DFT results

We ran PET-MAD-S 1.6 (machine-learned potential) on Al₄NP₂Bi in P4̄m2 and found that its lowest zone-centre optic mode frequency (negative when imaginary) is 52.39 1/cm.

When SnMgNa₂Te₄ in P2/m is calculated with PET-OMAD-S (machine-learned potential), the lowest zone-centre optic mode frequency (negative when imaginary) is 27.78 1/cm.

When Au2CdSiSe3Te in Cm is calculated with PET-OMat-S (machine-learned potential), the lowest zone-centre optic mode frequency (negative when imaginary) is -26.85 1/cm.

When beta-magnesium pyrovanadate (+0.8% uniaxial strain along [100]) is calculated with DFT-r2SCAN, the lowest zone-centre optic mode frequency (negative when imaginary) is 67.56 1/cm, the mean high-frequency relative permittivity is 3.769 and the long-wavelength refractive index n_∞ averaged over polarisation directions is 1.941.

We ran DFT-r2SCAN on MgGeP₂O₈ in C2/m (-2% uniaxial strain along [001]) and found that its lowest zone-centre optic mode frequency (negative when imaginary) is 175.6 1/cm, its mean high-frequency relative permittivity is 2.929 and its long-wavelength refractive index n_∞ averaged over polarisation directions is 1.712.

When ordered PbS₀.₅Se₀.₅ in I4₁/amd (at 2 GPa) is calculated with WC, the lowest zone-centre optic mode frequency (negative when imaginary) is 37.01 1/cm.

We ran DFT-PBEsol on NiGe₂ (nickel digermanide) in Pnnm and found that its lowest zone-centre optic mode frequency (negative when imaginary) is 60.78 1/cm.

When C₄N₆ in Cmce (at 6 GPa) is calculated with vdW-DF3-opt1, the lowest zone-centre optic mode frequency (negative when imaginary) is 55.57 1/cm.